O vacancy with 2 La in place of 2 Hf beside it near the interface of orthorhombic HfO2(100) on amorphous SiO2, d = 0.7 Å from interface 1, in the o-HfO₂ region | TASK (remark: one site in one model; includes a wider rearrangement of the stack; the same calculation in HSE06 missed its lab check) | (0/-2) charge transition level above the VBM of orthorhombic HfO₂ 4.88 eV